1. NaCrPuO6 (P21/c): r2SCAN electron mass (at 3° from a) 14 m_e, electron mass (along b) 20 m_e, electron mass (at 3° from the normal to the ab plane) 29 m_e
2. monoclinic VP$_4$O$_{12}$ (No. 15): r²SCAN+U mean spins with what they induce (V) 1 μB